reaction HI* → H* + I* on Mo/Si-terminated tetragonal MoSi$_2$(110) by harmonic transition-state theory on optB88-vdW//rev-vdW-DF2 (remark: the same calculation in rev-vdW-DF2 missed its lab check on barriers) → log10(k$_f$/s⁻¹) at 200 °C 11.6, log10(k$_f$/s⁻¹) at 300 °C 11.8, log10(k$_f$/s⁻¹) at 400 °C 11.9, log₁₀(k_−1/s⁻¹), reverse step, per site with θ = 1 for each reacting adsorbate, T = 300 °C 0.9, base-10 logarithm of the reactive sticking coefficient at 300 °C 0.0
CH$_3$CHCH$_2$* dissociation to CH$_2$CHCH$_2$* + H* on CO/Ir(211) with 7.3 CO species/nm², slab cell with a surface area of 1.09 nm² by harmonic transition-state theory on r²SCAN+rVV10//rev-vdW-DF2 (remark: the same calculation in rev-vdW-DF2 missed its lab check on clean surfaces' barriers; the layer rearranges into a higher form than its reference, and a lower one may exist; the layer has a lower arrangement that the search missed; the barrier may be too high, as the path starts above the reactants' lowest state) → log10(k$_f$/s⁻¹) at 200 °C 9.8, log10(k$_f$/s⁻¹) at 300 °C 10.2, log10(k$_f$/s⁻¹) at 400 °C 10.6
reaction Al(CH3CH(CH2)CH3)2* + Ni(tmeda)Cl2* → Al(CH3CH(CH2)CH3)2Cl* + Ni(tmeda)Cl* on Al-terminated NiAl(100), tmeda: tetramethylethylenediamine by harmonic transition-state theory on r²SCAN+rVV10//rev-vdW-DF2 (remark: the same calculation in rev-vdW-DF2 missed its lab check on barriers; the saddle has no imaginary mode on a rigid slab; the barrier may be far too high, as the path may not begin at the reactant's lowest pose) → lg(k$_f$/s⁻¹) at 200 °C, site-normalised, unit coverages 1.5, lg(k$_f$/s⁻¹) at 300 °C, site-normalised, unit coverages 3.8, lg(k$_f$/s⁻¹) at 400 °C, site-normalised, unit coverages 5.3, log₁₀(k_−1/s⁻¹), reverse step, per site with θ = 1 for each reacting adsorbate, T = 300 °C 3.6
SiClI$_3$(ads) → SiClI$_2$(ads) + I(ads) on Si-terminated Mo$_5$Si$_3$(110) by harmonic transition-state theory on optB88-vdW//rev-vdW-DF2 (remark: the same calculation in rev-vdW-DF2 missed its lab check on barriers) → log10(k$_f$/s⁻¹) at 200 °C 0.5, log10(k$_f$/s⁻¹) at 300 °C 2.7, log10(k$_f$/s⁻¹) at 400 °C 4.2, log₁₀(k_−1/s⁻¹), reverse step, per site with θ = 1 for each reacting adsorbate, T = 300 °C -2.3, base-10 logarithm of the reactive sticking coefficient at 300 °C 0.0
CO* elimination from Rh(acac)(CO)$_2$* to Rh(acac)(CO)* on Rh(111) precovered by 15.9 Zn per nm², 1.57 nm² cell, acac: acetylacetonate by harmonic transition-state theory on rev-vdW-DF2 (remark: this method missed its lab check on clean surfaces' barriers; may be too fast, as any rise to the separated fragments isn't counted) → log10(k$_f$/s⁻¹) at 200 °C 5.3, log10(k$_f$/s⁻¹) at 300 °C 6.6, log10(k$_f$/s⁻¹) at 400 °C 7.6, base-10 logarithm of the reactive sticking coefficient at 300 °C -3.8
reaction Hacac* → acac* + H* on Ni/Si-terminated NiSi(010) (axes b < a < c), Hacac: acetylacetone (enol), acac: acetylacetonate by harmonic transition-state theory on optB88-vdW//rev-vdW-DF2 (remark: the same calculation in rev-vdW-DF2 missed its lab check on barriers) → log10(k$_f$/s⁻¹) at 200 °C 11.3, log10(k$_f$/s⁻¹) at 300 °C 11.7, log10(k$_f$/s⁻¹) at 400 °C 11.9, log₁₀(k_−1/s⁻¹), reverse step, per site with θ = 1 for each reacting adsorbate, T = 300 °C 2.1, base-10 logarithm of the reactive sticking coefficient at 300 °C 0.0
the reaction dmbd* → CH3C(CH)C(CH2)CH3* + H* on Al/Ru-terminated RuAl(110), dmbd: 2,3-dimethylbutadiene by harmonic transition-state theory on RPBE//rev-vdW-DF2 → log10(k$_f$/s⁻¹) at 200 °C 8.7, log10(k$_f$/s⁻¹) at 300 °C 9.4, log10(k$_f$/s⁻¹) at 400 °C 10.0, log₁₀(k_−1/s⁻¹), reverse step, per site with θ = 1 for each reacting adsorbate, T = 300 °C 8.6, base-10 logarithm of the reactive sticking coefficient at 300 °C -2.6
the reaction CH3OH* → CH2OH* + H* on Ru(0001) precovered with 1.3 (Cp) per nm², 1.59 nm² cell by harmonic transition-state theory on optB88-vdW//rev-vdW-DF2 (remark: the same calculation in rev-vdW-DF2 missed its lab check on clean surfaces' barriers) → log10(k$_f$/s⁻¹) at 200 °C 4.9, log10(k$_f$/s⁻¹) at 300 °C 6.1, log10(k$_f$/s⁻¹) at 400 °C 7.0, log₁₀(k_−1/s⁻¹), reverse step, per site with θ = 1 for each reacting adsorbate, T = 300 °C 5.0
SiHCl$_3$* → SiCl$_3$* + H* on the Si-terminated Mo$_3$Si(110) surface with 3.0 CO/nm² preadsorbed, slab cell with a surface area of 1.35 nm² by harmonic transition-state theory on optB88-vdW//rev-vdW-DF2 (remark: the same calculation in rev-vdW-DF2 missed its lab check on clean surfaces' barriers; may be too fast, as any rise to the separated fragments isn't counted) → log10(k$_f$/s⁻¹) at 200 °C 10.8, log10(k$_f$/s⁻¹) at 300 °C 11.1, log10(k$_f$/s⁻¹) at 400 °C 11.2
the reaction HfHCpN* → HfH(Cp)* + N* on Hf/N-terminated HfN(100) by harmonic transition-state theory on r²SCAN+rVV10//rev-vdW-DF2 (remark: the same calculation in rev-vdW-DF2 missed its lab check on barriers) → log10(k$_f$/s⁻¹) at 200 °C -18.0, log10(k$_f$/s⁻¹) at 300 °C -12.6, log10(k$_f$/s⁻¹) at 400 °C -8.8, log₁₀(k_−1/s⁻¹), reverse step, per site with θ = 1 for each reacting adsorbate, T = 300 °C 8.8
bond scission in adsorbed SiI$_3$OCH(CH$_3$)$_2$ yielding SiI$_2$OCH(CH$_3$)$_2$* + I* on the Si/Ti-terminated (131) plane of the C54 polymorph of TiSi$_2$ (Miller indices for a < b < c) by harmonic transition-state theory on rev-vdW-DF2 (remark: this method missed its lab check on barriers; an adsorbate has partly split; it probably has a faster way to split) → log10(k$_f$/s⁻¹) at 200 °C 12.0, log10(k$_f$/s⁻¹) at 300 °C 12.0, log10(k$_f$/s⁻¹) at 400 °C 12.0
dissociation of adsorbed MoOCl$_3$ into adsorbed MoCl$_3$ and O on H-precovered Mo(110) (10.7 H atoms per nm²), slab cell with a surface area of 1.12 nm² by harmonic transition-state theory on RPBE//rev-vdW-DF2 (remark: it may split as it lands; may be too fast, as any rise to the separated fragments isn't counted) → log10(k$_f$/s⁻¹) at 200 °C 10.3, log10(k$_f$/s⁻¹) at 300 °C 10.7, log10(k$_f$/s⁻¹) at 400 °C 11.0
AlCp(CH$_3$CH(CH$_2$)CH$_3$)2(ad) → Al(CH$_3$CH(CH$_2$)CH$_3$)2(ad) + Cp(ad) on IrAl(110) (Al/Ir-terminated) by harmonic transition-state theory on r²SCAN+rVV10//rev-vdW-DF2 (remark: the same calculation in rev-vdW-DF2 missed its lab check on barriers; an adsorbate's ring lies on the surface, and has nearly left its metal) → log10(k$_f$/s⁻¹) at 200 °C 8.6, log10(k$_f$/s⁻¹) at 300 °C 9.5, log10(k$_f$/s⁻¹) at 400 °C 10.1
elementary step AlH(CH$_3$)$_2$* + * → AlH(CH$_3$)* + CH$_3$* on Al-terminated Ni$_2$Al$_3$(10$\bar{1}$1) by harmonic transition-state theory on rev-vdW-DF2 (remark: this method missed its lab check on barriers) → log10(k$_f$/s⁻¹) at 200 °C 10.0, log10(k$_f$/s⁻¹) at 300 °C 10.4, log10(k$_f$/s⁻¹) at 400 °C 10.6, log₁₀(k_−1/s⁻¹), reverse step, per site with θ = 1 for each reacting adsorbate, T = 300 °C 5.9, base-10 logarithm of the reactive sticking coefficient at 300 °C 0.0
the reaction PtO(cod)* → PtO* + cod* on Pt(111), cod: 1,5-cyclooctadiene by harmonic transition-state theory on optB88-vdW//rev-vdW-DF2 (remark: the same calculation in rev-vdW-DF2 missed its lab check on barriers; a much lower path may exist; DFT didn't follow the whole path) → log10(k$_f$/s⁻¹) at 200 °C -5.4, log10(k$_f$/s⁻¹) at 300 °C -2.3, log10(k$_f$/s⁻¹) at 400 °C 0.0, log₁₀(k_−1/s⁻¹), reverse step, per site with θ = 1 for each reacting adsorbate, T = 300 °C 2.9
the reaction NiCp(NO)* → Ni(cyclo[CCHCHCHCH])(NO)* + H* on Si-terminated NiSi2(111) precovered with 15.6 Si per nm², 1.15 nm² cell by harmonic transition-state theory on rev-vdW-DF2 (remark: this method missed its lab check on clean surfaces' barriers; the surface itself rearranges; may be too fast, as any rise to the separated fragments isn't counted) → log10(k$_f$/s⁻¹) at 200 °C -6.1, log10(k$_f$/s⁻¹) at 300 °C -2.8, log10(k$_f$/s⁻¹) at 400 °C -0.5, base-10 logarithm of the reactive sticking coefficient at 300 °C -8.0
Rh(CH$_2$CHCH$_2$)(CO)* → Rh(CH$_2$CHCH$_2$)* + CO* over RhSi(011) in the MnP structure type (b < a < c), Si-terminated, carrying 15.2 Si/nm², slab cell with a surface area of 1.58 nm² by harmonic transition-state theory on RPBE//rev-vdW-DF2 (remark: the surface itself rearranges) → log10(k$_f$/s⁻¹) at 200 °C 9.6, log10(k$_f$/s⁻¹) at 300 °C 10.2, log10(k$_f$/s⁻¹) at 400 °C 10.7, log₁₀(k_−1/s⁻¹), reverse step, per site with θ = 1 for each reacting adsorbate, T = 300 °C 13.1
reaction cyclo[C(CH)CHCHCHCH]* → cyclo[CCHCHCHCH]* + CH* on Si-terminated HfSi(210) (axes b < c < a) by harmonic transition-state theory on optB88-vdW//rev-vdW-DF2 (remark: the same calculation in rev-vdW-DF2 missed its lab check on barriers) → log10(k$_f$/s⁻¹) at 200 °C -3.4, log10(k$_f$/s⁻¹) at 300 °C -0.4, log10(k$_f$/s⁻¹) at 400 °C 1.6, log₁₀(k_−1/s⁻¹), reverse step, per site with θ = 1 for each reacting adsorbate, T = 300 °C -3.6
the reaction Si3H8* → SiH3SiH2* + SiH3* on Si-terminated TaSi2(10-12) precovered with 15.7 F per nm², 1.53 nm² cell by harmonic transition-state theory on optB88-vdW//rev-vdW-DF2 (remark: the same calculation in rev-vdW-DF2 missed its lab check on clean surfaces' barriers; the surface itself rearranges; the layer rearranges into a lower form than its reference; an adsorbed state may be short-lived; it may split as it lands; the layer has a lower arrangement that the search missed; counts from the reactant's rearranged layer; the search may have missed a lower arrangement of the layer; may include a further rebuilding of the surface; no saddle, and the path may rise further) → log10(k$_f$/s⁻¹) at 200 °C -12.8, log10(k$_f$/s⁻¹) at 300 °C -8.0, log10(k$_f$/s⁻¹) at 400 °C -4.7
the reaction CCHCHCHCC* → CHCHCHC* + C2* on Si-terminated TiSi(210) (axes b < c < a) by harmonic transition-state theory on r²SCAN+rVV10//rev-vdW-DF2 (remark: the same calculation in rev-vdW-DF2 missed its lab check on barriers; a much lower path may exist) → log10(k$_f$/s⁻¹) at 200 °C -3.7, log10(k$_f$/s⁻¹) at 300 °C -0.8, log10(k$_f$/s⁻¹) at 400 °C 1.2, log₁₀(k_−1/s⁻¹), reverse step, per site with θ = 1 for each reacting adsorbate, T = 300 °C -1.2
reaction Al(iPr-amd)(CH3)2* → Al(iPr-amd)(CH3)* + CH3* on Al/Cu-terminated η2-CuAl(001) (axes b < c < a), iPr-amd: N,N'-diisopropylacetamidinate by harmonic transition-state theory on optB88-vdW//rev-vdW-DF2 (remark: the same calculation in rev-vdW-DF2 missed its lab check on barriers) → log10(k$_f$/s⁻¹) at 200 °C 11.9, log10(k$_f$/s⁻¹) at 300 °C 12.4, log10(k$_f$/s⁻¹) at 400 °C 12.8, log₁₀(k_−1/s⁻¹), reverse step, per site with θ = 1 for each reacting adsorbate, T = 300 °C 3.4, base-10 logarithm of the reactive sticking coefficient at 300 °C 0.0
reaction AlH3(N(CH3)3)* → AlH2(N(CH3)3)* + H* on Al-terminated Al3Ta(110) precovered with 8.6 CH3O per nm², slab cell with a surface area of 1.4 nm² by harmonic transition-state theory on r²SCAN+rVV10//rev-vdW-DF2 (remark: the same calculation in rev-vdW-DF2 missed its lab check on clean surfaces' barriers; an adsorbed state may be short-lived; it may split as it lands; the layer has a lower arrangement that the search missed; the surface itself rearranges; the layer rearranges into a higher form than its reference, and a lower one may exist; only an estimate, as no saddle converged; may be too fast, as any rise to the separated fragments isn't counted) → log10(k$_f$/s⁻¹) at 200 °C 5.0, log10(k$_f$/s⁻¹) at 300 °C 5.8, log10(k$_f$/s⁻¹) at 400 °C 6.4
SiCl$_3$* → SiCl$_2$* + Cl* over Ni-terminated δ-Ni$_2$Si(100) (axes b < a < c) in the presence of 13.4 Si per nm², slab cell with a surface area of 1.05 nm² by harmonic transition-state theory on rev-vdW-DF2 (remark: this method missed its lab check on clean surfaces' barriers; the surface itself rearranges; the barrier may be too high, as the path starts above the reactants' lowest state; the saddle has no imaginary mode on a rigid slab) → log10(k$_f$/s⁻¹) at 200 °C 6.3, log10(k$_f$/s⁻¹) at 300 °C 7.3, log10(k$_f$/s⁻¹) at 400 °C 8.1
surface reaction CH3C(CH2)NCCH3_ads → CH3CNC(CH2)CH2_ads + H_ads on CoSi2(110), Co/Si termination by harmonic transition-state theory on rev-vdW-DF2 (remark: this method missed its lab check on barriers; the surface itself rearranges) → log10(k$_f$/s⁻¹) at 200 °C 7.8, log10(k$_f$/s⁻¹) at 300 °C 8.7, log10(k$_f$/s⁻¹) at 400 °C 9.4, log₁₀(k_−1/s⁻¹), reverse step, per site with θ = 1 for each reacting adsorbate, T = 300 °C 9.2